DFT results

With r2SCAN+rVV10, we obtain for antipolar o-HfO$_{2}$ (Pbca) with 6.25% of cation sites occupied by Ba and 12.5% by Nb (cell and ions relaxed to zero stress, single Hf$_{26}$Nb$_{4}$Ba$_{2}$O$_{64}$ SQS cell) an effective number of nearest neighbors of O of 3.2 and a mean bond length around O of 2.121 Å.
Calculations on zinc blende ZnO with Li on 16.7% of the cation sites and Ga on 16.7% of the cation sites (stress-free, one quasi-random Zn32Li8Ga8O48 cell) with r2SCAN+rVV10 yield an effective number of nearest neighbors of O of 3.9 and a mean bond length around O of 1.937 Å.
Calculations on tetragonal (P42/nmc) HfO2 with Sr on 3.12% of the cation sites and Mo on 3.12% of the cation sites (stress-free, one quasi-random Hf30SrMoO64 cell) with r2SCAN+rVV10 (remark: the tetragonal cell is distorted, and is tetragonal only on average) yield an effective number of nearest neighbors of O of 3.2 and a mean bond length around O of 2.116 Å.
With r2SCAN+rVV10, we obtain for Sc,F-codoped monoclinic Hf$_{0.5}$Zr$_{0.5}$O$_{2}$ (P21/c) with Sc on 3.12% of cation sites and F on 1.56% of anion sites (cell and ions relaxed to zero stress, single Zr$_{16}$Hf$_{15}$ScO$_{63}$F SQS cell) an effective number of nearest neighbors of O of 3.5, a mean bond length around O of 2.134 Å, an effective number of nearest neighbors of F of 2.9 and a mean bond length around F of 2.188 Å.
With r2SCAN+rVV10, we obtain for vacancy-compensated Tm-doped Hf$_{0.5}$Zr$_{0.5}$O$_{2}$ in the antipolar Pbca structure, 12.5% Tm on cation sites, 3.12% V_O on O sites (cell and ions relaxed to zero stress, single Hf$_{14}$Zr$_{14}$Tm$_{4}$O$_{62}$ SQS cell) an effective number of nearest neighbors of O of 3.4 and a mean bond length around O of 2.143 Å.
With r2SCAN+rVV10, we obtain for polar orthorhombic (Pca21) Hf0.5Zr0.5O2 with Er on 6.25% of the cation sites and compensating vacancies on 1.56% of the O sites (clamped to the polar phase's (001) plane at 0% biaxial strain, in its own lowest orientation, one quasi-random Hf15Zr15Er2O63 cell) an effective number of nearest neighbors of O of 3.4 and a mean bond length around O of 2.140 Å.
Calculations on vacancy-compensated Mg-doped Hf$_{0.25}$Zr$_{0.75}$O$_{2}$ in the antipolar Pbca structure, 3.12% Mg on cation sites, 1.56% V_O on O sites (cell and ions relaxed to zero stress, single Zr$_{24}$Hf$_{7}$MgO$_{63}$ SQS cell) with r2SCAN+rVV10 yield an effective number of nearest neighbors of O of 3.4 and a mean bond length around O of 2.140 Å.
With r2SCAN+rVV10, we obtain for zinc blende ZnO with Li on 4.17% of the cation sites and Y on 4.17% of the cation sites (stress-free, one quasi-random Zn44Li2Y2O48 cell) an effective number of nearest neighbors of O of 4.0 and a mean bond length around O of 1.972 Å.
Calculations on vacancy-compensated Ca-doped Hf$_{0.25}$Zr$_{0.75}$O$_{2}$ in the antipolar Pbca structure, 3.12% Ca on cation sites, 1.56% V_O on O sites (cell and ions relaxed to zero stress, single Zr$_{24}$Hf$_{7}$CaO$_{63}$ SQS cell) with r2SCAN+rVV10 yield an effective number of nearest neighbors of O of 3.4 and a mean bond length around O of 2.143 Å.
With r2SCAN+rVV10, we obtain for Y-doped monoclinic Hf$_{0.75}$Zr$_{0.25}$O$_{2}$ (P21/c) with Y on 12.5% of cation sites and charge-compensating vacancies on 3.12% of O sites (cell and ions relaxed to zero stress, single Hf$_{21}$Zr$_{7}$Y$_{4}$O$_{62}$ SQS cell) an effective number of nearest neighbors of O of 3.4 and a mean bond length around O of 2.137 Å.